| formula | system | method | remark | minimum energy thermochemically required for the reaction at 0 K [eV] |
|---|---|---|---|---|
| gas-phase dissociative ionization e⁻ + W(CO)4(NCMe) → W(CO)3(NCMe)⁺ + CO + 2 e⁻ | NCMe: acetonitrile | PBE0-D3(BJ)//ωB97X-D3(BJ) | not checked against measurements | 8.99 |
| gas-phase dissociative electron attachment e⁻ + SeCl(NEt2) → SeCl⁻ + NEt2 | - | r2SCAN-D4//ωB97X-D3(BJ) | not checked against measurements | -0.17 |
| the gas-phase ion-pair formation e⁻ + BMe2(CH2SiMe3) → BMe2⁺ + CH2SiMe3⁻ + e⁻ | - | r2SCAN-D4//ωB97X-D3(BJ) | not checked against measurements | 9.58 |
| gas-phase reaction e + WF5(NiPr2) → WF5 + NiPr2⁺ + 2e with rearrangement of the cation | - | B2GP-PLYP-D3(BJ)//ωB97X-D3(BJ) | not checked against measurements | 7.92 |
| gas-phase dissociative ionization e⁻ + LaCl2(OEt) → LaCl(OEt) + Cl⁺ + 2 e⁻ | - | ωB97M-V//ωB97X-D3(BJ) | not checked against measurements | 18.38 |
| ionizing collision of an electron with a free Ga(SiCl3)Cl2 molecule producing Ga(SiCl3)Cl + Cl⁺ + 2e | - | CCSD(T)//ωB97X-D3(BJ) | not checked against measurements | 17.13 |
| gas-phase dissociative ionization e⁻ + V(NtBu)H3 → V(NtBu)H2⁺ (rearranged) + H + 2 e⁻ | - | ωB97M-V//ωB97X-D3(BJ) | not checked against measurements; unsure, as CCSD(T) disagrees | 8.15 |
| gas-phase ion-pair formation e⁻ + VH(NHMe)3 → VH(NHMe)2⁻ + NHMe⁺ (rearranged) + e⁻ | - | PBE0-D3(BJ)//ωB97X-D3(BJ) | not checked against measurements | 8.45 |
| gas-phase ion-pair formation e⁻ + GaMe2(SiCl3) → GaMe2⁺ + SiCl3⁻ + e⁻ | - | CCSD(T)//ωB97X-D3(BJ) | not checked against measurements | 6.22 |
| gas-phase ion-pair formation e⁻ + CuCp(OH2) → CuCp⁻ + H2O⁺ + e⁻ | - | CCSD(T)//ωB97X-D3(BJ) | not checked against measurements; a structure keeps a stray imaginary mode | 12.73 |
| gas-phase dissociative ionization e⁻ + IrCp(CO)(thf) → Ir(CO)(thf) + Cp⁺ + 2 e⁻ | thf: tetrahydrofuran | r2SCAN-D4//ωB97X-D3(BJ) | not checked against measurements | 10.96 |
| gas-phase dissociative electron attachment e⁻ + LaH(OEt)2 → La(OEt)2⁻ + H | - | B2GP-PLYP-D3(BJ)//ωB97X-D3(BJ) | not checked against measurements | 2.04 |